First-principles data

formula & symmetry & theory & result \\
\hline
Ti$_{2}$RhSi$_{2}$ & P4/mbm & r2SCAN meta-GGA & average volume per atom 14.5 Å3/atom \\
CsLaIrO$_{6}$ & P312 & r2SCAN meta-GGA & ΔH$_{f}$ -1.55 eV/atom \\